compound & space group & experiment & theory & result \\
\hline
In6PAs5 & P3m1 & - & DFT (r2SCAN) & density 5.406 g/cm³; mean distance to the nearest neighbour 2.621 Å; lattice constant a 4.286 Å; lattice constant c 21.14 Å; mean distance from the In site to its 4 nearest neighbours 2.631 Å \\
Cs$_2$SnI$_3$Br & I4mm & - & DFT (r2SCAN) & density 3.867 g/cm³; mean distance to the nearest neighbour 3.227 Å; lattice constant a 6.219 Å; lattice constant c 18.77 Å; mean distance from the I site to its first shell of neighbours 3.140 Å \\
Ti$_2$Co$_2$Cu & Immm & - & DFT (r2SCAN) & density 7.025 g/cm³; mean distance to the nearest neighbour 2.310 Å; lattice constant a 3.961 Å; lattice constant b 4.913 Å; lattice constant c 6.732 Å; mean distance from the Cu site to its 4 nearest neighbours 2.402 Å \\
InAl$_3$AsP$_3$ & Amm2 & - & DFT (r2SCAN) & density 3.381 g/cm³; mean distance to the nearest neighbour 2.415 Å; lattice constant a 3.975 Å; lattice constant b 7.981 Å; lattice constant c 11.26 Å; mean distance from the P site to its 4 nearest neighbours 2.427 Å \\
Fr$_3$Cs$_3$H$_2$F$_4$ & C2/m & - & DFT (r2SCAN) & density 5.347 g/cm³; mean distance to the nearest neighbour 3.067 Å; lattice constant a 22.82 Å; lattice constant b 4.371 Å; lattice constant c 7.563 Å; β of the conventional cell 109.3 ° \\
Co$_5$Al$_2$In & I4/mmm & - & DFT (r2SCAN) & density 7.774 g/cm³; mean distance to the nearest neighbour 2.524 Å; lattice constant a 5.841 Å; lattice constant c 5.803 Å; mean distance from Al to its 8 nearest neighbours 2.524 Å; mean distance from In to its 8 nearest neighbours 2.524 Å \\
La$_2$CuAuZn$_4$Sn$_2$ & Amm2 & - & DFT (r2SCAN) & density 8.082 g/cm³; mean distance to the nearest neighbour 2.677 Å; lattice constant a 6.222 Å; lattice constant b 6.228 Å; lattice constant c 11.00 Å; mean distance from Sn to its 5 nearest neighbours 2.725 Å \\
CuSi$_2$ & Fm$\bar{3}$m & - & DFT (r2SCAN) & density 4.501 g/cm³; mean distance to the nearest neighbour 2.430 Å; lattice constant a 5.611 Å; mean distance from the Cu site to its 8 nearest neighbours 2.430 Å \\
trilead tetraoxide & P2$_1$/c & Pb3O4 (minium, P42/mbc): density = 8.926 g/cm³ (298 K, X-ray density) & rVV10 & density 8.544 g/cm³; mean distance to the nearest neighbour 2.228 Å; lattice constant a 8.353 Å; lattice constant b 5.325 Å; lattice constant c 6.041 Å; β of the conventional cell 97.36 ° \\
BaMgSe$_2$ & Pmmn & - & hybrid DFT (HSE06) & density 4.604 g/cm³; mean distance to the nearest neighbour 2.763 Å; lattice constant a 4.382 Å; lattice constant b 5.295 Å; lattice constant c 9.937 Å; mean distance from Se to its nearest neighbour 2.625 Å \\
Ni$_2$Te & Cmcm & - & r²SCAN+rVV10 & density 7.855 g/cm³; mean distance to the nearest neighbour 2.459 Å; lattice constant a 3.600 Å; lattice constant b 15.81 Å; lattice constant c 3.639 Å; mean distance from the Te site to its 4 nearest neighbours 2.469 Å \\
MoTaNbC$_3$ & P$\bar{3}$m1 & - & DFT (r2SCAN) & density 10.30 g/cm³; mean distance to the nearest neighbour 2.210 Å; lattice constant a 3.140 Å; lattice constant c 15.32 Å; mean distance from the Mo site to its 6 nearest neighbours 2.206 Å \\
Ba$_4$As$_2$HBr & R$\bar{3}$m & - & DFT (r2SCAN) & density 4.559 g/cm³; mean distance to the nearest neighbour 3.251 Å; lattice constant a 4.757 Å; lattice constant c 43.49 Å; mean distance from the Ba site to its 6 nearest neighbours 3.297 Å \\
FrCs$_3$Cl$_4$ & Cmmm & - & DFT (r2SCAN) & density 3.624 g/cm³; mean distance to the nearest neighbour 3.508 Å; lattice constant a 9.967 Å; lattice constant b 14.09 Å; lattice constant c 4.981 Å; mean distance from the Cl site to its 6 nearest neighbours 3.523 Å \\
Na$_2$Au$_2$Se$_3$S & Amm2 & - & DFT (r2SCAN) & density 6.170 g/cm³; mean distance to the nearest neighbour 2.625 Å; lattice constant a 3.577 Å; lattice constant b 10.37 Å; lattice constant c 10.28 Å; mean distance from the Na site to its 14 nearest neighbours 3.423 Å \\
Hg$_4$SSe$_2$Te & P$\bar{4}$m2 & - & DFT (r2SCAN) & density 7.739 g/cm³; mean distance to the nearest neighbour 2.667 Å; lattice constant a 4.414 Å; lattice constant c 12.33 Å; mean distance from the Hg site to its 4 nearest neighbours 2.694 Å \\
Ti$_2$MoWGe$_4$Si$_4$ & C222 & - & DFT (r2SCAN) & density 7.390 g/cm³; mean distance to the nearest neighbour 2.542 Å; lattice constant a 8.525 Å; lattice constant b 8.643 Å; lattice constant c 4.747 Å; mean distance from W to its 10 nearest neighbours 2.715 Å \\
Pd3NaAg2O6 & P2/m & - & DFT (r2SCAN) & density 6.729 g/cm³; mean distance to the nearest neighbour 2.035 Å; lattice constant a 4.378 Å; lattice constant b 5.487 Å; lattice constant c 6.925 Å; β of the conventional cell 104.0 ° \\
YPd6Zn & P4/mmm & - & DFT (r2SCAN) & density 10.35 g/cm³; mean distance to the nearest neighbour 2.750 Å; lattice constant a 4.033 Å; lattice constant c 7.817 Å; mean distance from the Zn site to its 12 nearest neighbours 2.762 Å \\
Ti$_2$NbAl$_9$ & Fmmm & - & DFT (r2SCAN) & density 3.804 g/cm³; mean distance to the nearest neighbour 2.696 Å; lattice constant a 5.411 Å; lattice constant b 8.579 Å; lattice constant c 16.23 Å; mean distance from Ti to its 12 nearest neighbours 2.815 Å \\
K$_2$TaNb$_5$O$_{16}$ & P1 & - & DFT (r2SCAN) & density 5.130 g/cm³; mean distance to the nearest neighbour 1.923 Å; lattice constant a 5.289 Å; lattice constant b 7.775 Å; lattice constant c 7.866 Å; mean distance from the K site to its 6 nearest neighbours 2.631 Å \\
CaTe$_3$ & Aea2 & - & DFT (r2SCAN) & density 5.142 g/cm³; mean distance to the nearest neighbour 2.899 Å; lattice constant a 7.612 Å; lattice constant b 9.050 Å; lattice constant c 7.930 Å; mean distance from the Te site to its first shell of neighbours 2.754 Å \\
RbGeAs & P3m1 & - & DFT (r2SCAN) & density 4.429 g/cm³; mean distance to the nearest neighbour 2.856 Å; lattice constant a 3.950 Å; lattice constant c 6.466 Å; mean distance from the Rb site to its 6 nearest neighbours 3.493 Å \\
ordered HgS$_{0.6}$Te$_{0.4}$ & I$\bar{4}$m2 & - & DFT (r2SCAN) & density 7.607 g/cm³; mean distance to the nearest neighbour 2.660 Å; lattice constant a 4.412 Å; lattice constant c 30.37 Å; mean distance from the Hg site to its 4 nearest neighbours 2.683 Å \\
WTi$_3$C$_4$ & Pmm2 & - & DFT (r2SCAN) & density 7.277 g/cm³; mean distance to the nearest neighbour 2.168 Å; lattice constant a 2.745 Å; lattice constant b 6.008 Å; lattice constant c 5.195 Å; mean distance from the Ti site to its 6 nearest neighbours 2.231 Å \\
Y2GeS & I-42d & - & DFT (r2SCAN) & density 3.707 g/cm³; mean distance to the nearest neighbour 2.732 Å; lattice constant a 6.181 Å; lattice constant c 13.25 Å; mean distance from the Y site to its 4 nearest neighbours 2.742 Å \\
Hg3MgSeTe3 & Pmm2 & - & DFT (r2SCAN) & density 6.739 g/cm³; mean distance to the nearest neighbour 2.742 Å; lattice constant a 4.586 Å; lattice constant b 9.122 Å; lattice constant c 6.408 Å; mean distance from the Mg site to its 4 nearest neighbours 2.784 Å \\
NiAl$_2$ & Cmmm & - & DFT (r2SCAN) & density 4.788 g/cm³; mean distance to the nearest neighbour 2.570 Å; lattice constant a 3.858 Å; lattice constant b 11.45 Å; lattice constant c 3.539 Å; mean distance from the Ni site to its 12 nearest neighbours 2.645 Å \\
BaTeSeS & Pmm2 & - & DFT (r2SCAN) & density 5.154 g/cm³; mean distance to the nearest neighbour 2.876 Å; mean distance from Se to its 2 nearest neighbours 2.755 Å; mean distance from S to its 2 nearest neighbours 2.693 Å \\
Cu$_2$TeI$_5$Br & P1 & - & r²SCAN+D3(BJ) & density 5.237 g/cm³; mean distance to the nearest neighbour 2.502 Å; lattice constant a 7.169 Å; lattice constant b 7.213 Å; lattice constant c 7.948 Å; mean distance from Br to its nearest neighbour 2.347 Å \\
gallium sesquitelluride & Cc & Ga2Te3 (sphalerite, F-43m): density = 5.75 g/cm³ & DFT (r2SCAN) & density 5.379 g/cm³; mean distance to the nearest neighbour 2.601 Å; lattice constant a 12.75 Å; lattice constant b 7.320 Å; lattice constant c 8.010 Å; β of the conventional cell 120.4 ° \\
Mg$_2$HgZnTe$_3$S & Cm & - & DFT (r2SCAN) & density 5.056 g/cm³; mean distance to the nearest neighbour 2.539 Å; lattice constant a 8.787 Å; lattice constant b 8.875 Å; lattice constant c 7.525 Å; β of the conventional cell 125.3 ° \\